Calculated properties

Crystal & Space group & System & Functional & Wire-grid extinction ratio at 365 nm [dB] & Wire-grid transmittance at 365 nm [%] \\
\hline
Re$_3$OsCu & P$\bar{3}$m1 & - & Meep, on r²SCAN & 42.0 & 64 \\
WC-type TaN & - & gap: HSE06, wavelength: 365, period: 100, width: 30, height: 225 & Meep, on r²SCAN & 60.4 & 47 \\
Ta2W3Si10 & C2/m & - & Meep, on r²SCAN & 55.3 & 57 \\
W2OsN & P-6m2 & - & Meep, on r²SCAN & 51.8 & 54 \\
Mg$_4$SiAs & Cmmm & - & Meep, on r²SCAN & 34.8 & 64 \\
Sr$_2$NiZn$_2$As$_3$ & P6$_3$/mmc & - & Meep, on r²SCAN & 25.9 & 67 \\
ScW$_3$Re & R3m & - & Meep, on r²SCAN & 40.3 & 65 \\
Ta$_2$ReMn & Fm$\bar{3}$m & - & Meep, on r²SCAN & 41.8 & 64 \\
Rh$_3$Ir$_5$Sb$_8$Se$_6$S$_2$ & R3 & gap: G0W0, wavelength: 365, period: 100, width: 30, height: 150 & Meep, on r²SCAN with the gap of G0W0@r²SCAN & 57.9 & 59 \\
Sb$_4$TeSe$_5$ & P2$_1$ & - & Meep, on r²SCAN+rVV10 with the gap of HSE06 & 53.1 & 59 \\
HfTa3Ge4As3Se & P4mm & - & Meep, on r²SCAN & 55.8 & 59 \\
MnAlSi & Fdd2 & gap: HSE06, wavelength: 365, period: 100, width: 30, height: 100 & Meep, on r²SCAN+rVV10 with the gap of HSE06 & 35.1 & 71 \\